Calculated properties

When Y3Rh2Zn9 (Immm) is calculated with DFT-r2SCAN, the 11 component of the elastic stiffness tensor in Voigt notation is 165 GPa, the 12 component of the elastic stiffness tensor in Voigt notation is 52.7 GPa, the 13 component of the elastic stiffness tensor in Voigt notation is 85.0 GPa, the 22 component of the elastic stiffness tensor in Voigt notation is 131 GPa, the 23 component of the elastic stiffness tensor in Voigt notation is 86.9 GPa and the 33 component of the elastic stiffness tensor in Voigt notation is 132 GPa.

When LaCeBeN3 (P21/m) is calculated with DFT-r2SCAN, the principal EFG component Vzz at the Be site is -0.57 ×10²¹ V/m², the asymmetry parameter η of the Be EFG tensor is 0.12, the Be NQCC (absolute value) is 0.724 MHz and the max. NQR freq. (Be) is 0.363 MHz.

We ran DFT-r2SCAN on CaAg4Zn2 (I4/mmm) and found that its Ca 3d PDOS at EF (states/eV/Ca atom) is 0.57, its Ag 4d PDOS at EF (states/eV/Ag atom) is 0.037 and its Zn 3d PDOS at EF (states/eV/Zn atom) is 0.007.

When Fr2PtI6 (Fm-3m) is calculated with r²SCAN+rVV10, the electron density-of-states effective mass is 0.79 m₀, the effective conduction band density of states (300 K) is 1.8e+19 cm⁻³, the energy separation between the two lowest conduction bands is 1.07 eV, the effective mass of a hole (m*h) is 1.2 m₀, the m*_DOS,h is 4.6 m₀ and the valence band effective density of states Nv at 300 K is 2.5e+20 cm⁻³.

We ran r²SCAN shifted to the HSE06 gap on hafnium oxide sulfate (HfO(SO4)) (C2/c) and found that its E_onset (direct absorption, α = 1/μm) is 6.49 eV, its theoretical absorption onset energy minus bandgap is 0.13 eV, its E_onset (direct absorption, α = 10/μm) is 6.79 eV, its direct-transition absorption coefficient α(589 nm) is 0.00 per μm and its ideal PCE at 0.5 μm absorber thickness (direct transitions only) is 0.0 %.

When scandia (Sc2O3) (R-3) is calculated with DFT-r2SCAN, the hole effective mass in the ab plane is 2.5 m₀ and the hole effective mass along the c axis is 5.8 m₀.

We ran r²SCAN+rVV10 on CsRb2PuCl8 (P2/m) and found that its first-neighbor distance r(Pu–Cl) is 2.59 Å, its shortest Cl–Cl distance is 2.62 Å, its first-neighbor distance r(Rb–Cl) is 3.17 Å and its first-neighbor distance r(Cs–Cl) is 3.45 Å.

When Fr2Pu2O7 (C2/m) is calculated with r²SCAN shifted to the HSE06 gap, the n(589 nm, E ⊥ ab) is 2.10, the nb(589 nm) is 2.33 and the real part of the refractive index for E ∥ a at 589 nm is 2.51.